Formula  Space group  Method  Result
LaNb2Ge2  I4/mmm  r2SCAN  mean atomic volume 20.9 A^3/atom
AgYTe2  P-42_1m  strained cells' stresses (r2SCAN+rVV10)  longitudinal modulus CL as entered in AMSET 78 GPa
Ca5B3O9F  Cm  r2SCAN+rVV10  ΔEf -3.27 eV per atom
Nd2Ho2Ir3  R-3m  r2SCAN  ΔEf -0.85 eV per atom